Calculated properties

compound  system  method  remark  result
clean (100) surface of silicon with buckled dimers in a p(2×2) arrangement  one impact of a neutral 5 eV H atom, launched straight down at a 0 K slab, toward a spot 0.1 Å from the highest Si atom, on a line 0.10 Å from a top Si and 1.82 Å from another Si 1.4 Å below the top  r2SCAN molecular dynamics  one trajectory, not a mean  max. H depth relative to the highest host atom (positive below, negative above) -0.90 angstrom; minimum projectile–Si distance along the trajectory 0.91 angstrom; maximum recoil energy Er,max of Si slab atoms 1.05 eV
Cu(111) without adsorbates  one impact of a neutral 5 eV H atom, launched straight down at a 0 K slab, toward a spot 0.1 Å from the highest Cu atom, on a line 0.10 Å from a top Cu and 1.36 Å from another Cu 2.1 Å below the top  r2SCAN molecular dynamics  one trajectory, not a mean; leaves out the loss to the electrons, which may be larger  max. H depth relative to the highest host atom (positive below, negative above) -0.90 angstrom; minimum projectile–Cu distance along the trajectory 0.91 angstrom